| Formula | Symmetry | Method | Result | experiment |
|---|---|---|---|---|
| CaCeAs2 | R-3m | r²SCAN+rVV10 shifted to the HSE06 gap | n⊥c (λ = 589 nm) 4.90; index of refraction for c-polarized light (589 nm) 4.43 | - |
| MnTa2O6 | P-31m | r²SCAN+U shifted to the HSE06 gap | n⊥c (λ = 589 nm) 2.24; index of refraction for c-polarized light (589 nm) 2.08 | - |
| CaB12C2 | Imma, no. 74 | r²SCAN shifted to the HSE06 gap | refractive index n along [100] at λ = 589 nm 2.82; refractive index for 589 nm light polarised parallel to the b-axis 2.81; index of refraction for c-polarized light (589 nm) 2.89 | - |
| NaCd2GaF8 | Cmmm, no. 65 | r²SCAN shifted to the HSE06 gap | refractive index n along [100] at λ = 589 nm 1.46; refractive index for 589 nm light polarised parallel to the b-axis 1.47; index of refraction for c-polarized light (589 nm) 1.49 | - |
| ordered Rb0.5Na0.5AlBr4 | R-3, no. 148 | r²SCAN+rVV10 shifted to the HSE06 gap | n⊥c (λ = 589 nm) 1.78; index of refraction for c-polarized light (589 nm) 1.77 | - |
| KBa2AcS4 | P2/m, no. 10 | r²SCAN+rVV10 shifted to the HSE06 gap | 589 nm refractive index for polarization 42° off the c-axis 2.19; refractive index for 589 nm light polarised parallel to the b-axis 2.21; index of refraction at 589 nm along a principal axis tilted 23° from a 2.26 | - |
| Na4Ru(NO2)6·H2O | C2/c, no. 15 | r²SCAN shifted to the HSE06 gap | refractive index for 589 nm light polarised parallel to the b-axis 1.82; index of refraction at 589 nm along a principal axis tilted 37° from a 1.82; 589 nm refractive index for polarization 32° off the c-axis 1.91 | - |
| C8H8Br2O2 | P21/c | r²SCAN+rVV10 shifted to the HSE06 gap | refractive index for 589 nm light polarised parallel to the b-axis 1.77; index of refraction at 589 nm along a principal axis tilted 7° from a 1.80; index of refraction at 589 nm almost perpendicular to the ab-plane 1.93 | - |
| C15H21BrO2 | P21 | r²SCAN+rVV10 shifted to the HSE06 gap | refractive index for 589 nm light polarised parallel to the b-axis 1.72; refractive index at 589 nm nearly normal to the bc plane 1.74; 589 nm refractive index for polarization 6° off the c-axis 1.79 | - |
| BaAg2TiSe3S | P1, no. 1 | r²SCAN+rVV10 shifted to the HSE06 gap | 589 nm refractive index for polarization 50° off the c-axis 2.89; real part of the refractive index at 589 nm with the electric field 45° off the b axis 3.13; index of refraction at 589 nm along a principal axis tilted 40° from a 3.30 | - |
| CsTl2NbSe4 | I222, no. 23 | r²SCAN+rVV10 shifted to the HSE06 gap | refractive index n along [100] at λ = 589 nm 3.43; refractive index for 589 nm light polarised parallel to the b-axis 3.29; index of refraction for c-polarized light (589 nm) 2.57 | - |
| K3CeBi2Te6 | C2/m, no. 12 | r²SCAN+rVV10 shifted to the HSE06 gap | refractive index along c* at a wavelength of 589 nm 2.66; refractive index for 589 nm light polarised parallel to the b-axis 2.96; refractive index n along [100] at λ = 589 nm 2.97 | - |
| Ra3PoSe2 | P-3m1, no. 164 | r²SCAN shifted to the HSE06 gap + SOC | n⊥c (λ = 589 nm) 2.67; index of refraction for c-polarized light (589 nm) 2.65 | - |
| Hf3Ni4Bi4 | I-42m, no. 121 | r²SCAN shifted to the HSE06 gap | n⊥c (λ = 589 nm) 5.51; index of refraction for c-polarized light (589 nm) 5.03 | - |
| C15H13Br2ClN2O3 | P-1, no. 2 | r²SCAN+rVV10 shifted to the HSE06 gap | real part of the refractive index at 589 nm with the electric field 45° off the b axis 1.56; index of refraction at 589 nm along a principal axis tilted 38° from a 2.01; 589 nm refractive index for polarization 42° off the c-axis 2.24 | - |
| Ta3Ni5Sb5 | C2 | r²SCAN shifted to the HSE06 gap | index of refraction at 589 nm along a principal axis tilted 29° from a 4.87; 589 nm refractive index for polarization 16° off the c-axis 5.21; refractive index for 589 nm light polarised parallel to the b-axis 5.20 | - |
| Ra2NiN2 | I4/mmm, no. 139 | r²SCAN shifted to the HSE06 gap | n⊥c (λ = 589 nm) 3.33; index of refraction for c-polarized light (589 nm) 3.32 | - |
| C17H12BrF5N2 | P1, no. 1 | r²SCAN+rVV10 shifted to the HSE06 gap | real part of the refractive index at 589 nm with the electric field 19° off the b axis 1.60; 589 nm refractive index for polarization 13° off the c-axis 1.83; index of refraction at 589 nm along a principal axis tilted 26° from a 1.87 | - |
| C8H16BrCoN4O5 | P2_1/m, no. 11 | r²SCAN+rVV10 shifted to the HSE06 gap | index of refraction at 589 nm along a principal axis tilted 35° from a 1.63; 589 nm refractive index for polarization 38° off the c-axis 1.86; refractive index for 589 nm light polarised parallel to the b-axis 1.97 | - |
| PdCl3 (palladium(III) chloride) | C2/c, no. 15 | r²SCAN shifted to the HSE06 gap | 589 nm refractive index for polarization 28° off the c-axis 2.22; refractive index for 589 nm light polarised parallel to the b-axis 3.39; index of refraction at 589 nm along a principal axis tilted 39° from a 3.09 | - |
| Ho5Tc2O12 | C2/m, no. 12 | r²SCAN shifted to the HSE06 gap | principal refractive index at 589 nm approximately along b* 1.86; 589 nm refractive index for polarization 27° off the c-axis 2.08; index of refraction at 589 nm along a principal axis tilted 45° from a 2.23 | - |
| K2MnSnBr6 | R-3, no. 148 | r²SCAN+U+rVV10 shifted to the HSE06 gap | n⊥c (λ = 589 nm) 2.11; index of refraction for c-polarized light (589 nm) 2.07 | - |
| BaMnF4 | I4/mcm | r²SCAN+U shifted to the HSE06 gap | n⊥c (λ = 589 nm) 1.51; index of refraction for c-polarized light (589 nm) 1.52 | BaMnF4 (Cmc21): refractive index 1.499 (at 589 nm, middle principal value) |
| MgNiFe4O8 | C2/m, no. 12 | r²SCAN+U shifted to the HSE06 gap | 589 nm refractive index for polarization 9° off the c-axis 2.24; refractive index for 589 nm light polarised parallel to the b-axis 2.30; refractive index at 589 nm nearly normal to the bc plane 2.31 | - |
| KCrP2Se2S5 | C2, no. 5 | r²SCAN+rVV10 shifted to the HSE06 gap | index of refraction at 589 nm almost perpendicular to the ab-plane 2.42; refractive index for 589 nm light polarised parallel to the b-axis 2.59; index of refraction at 589 nm along a principal axis tilted 5° from a 2.64 | - |
| KVO(AsO4) | Pna2_1, no. 33 | r²SCAN+U shifted to the HSE06 gap | refractive index n along [100] at λ = 589 nm 1.86; refractive index for 589 nm light polarised parallel to the b-axis 1.85; index of refraction for c-polarized light (589 nm) 1.93 | - |
| Cs3HBr2 | P-3m1 | r²SCAN+rVV10 shifted to the HSE06 gap | n⊥c (λ = 589 nm) 1.67; index of refraction for c-polarized light (589 nm) 1.68 | - |
| NaCu2(SO4)2(OH)·H2O | Cm | r²SCAN shifted to the HSE06 gap | 589 nm refractive index for polarization 25° off the c-axis 1.63; refractive index for 589 nm light polarised parallel to the b-axis 1.67; index of refraction at 589 nm along a principal axis tilted 55° from a 1.76 | NaCu2(SO4)2(OH)(H2O) (natrochalcite, C2/m): refractive index 1.655 (at 589 nm) |
| CsGeVI6 | C2 | r²SCAN+U+rVV10 shifted to the HSE06 gap | 589 nm refractive index for polarization 22° off the c-axis 2.33; index of refraction at 589 nm along a principal axis tilted 22° from a 2.37; refractive index for 589 nm light polarised parallel to the b-axis 2.39 | - |
| Ta3TeI4Br3 | P3m1 | r²SCAN+rVV10 shifted to the HSE06 gap | n⊥c (λ = 589 nm) 2.82; index of refraction for c-polarized light (589 nm) 3.08 | - |
| GdYCu2O4 | P-3m1 | r²SCAN shifted to the HSE06 gap | n⊥c (λ = 589 nm) 2.22; index of refraction for c-polarized light (589 nm) 2.04 | - |
| Cs2Ti2O5 | C2/m | r²SCAN shifted to the HSE06 gap | refractive index for 589 nm light polarised parallel to the b-axis 1.86; refractive index at 589 nm nearly normal to the bc plane 1.91; 589 nm refractive index for polarization 4° off the c-axis 1.98 | - |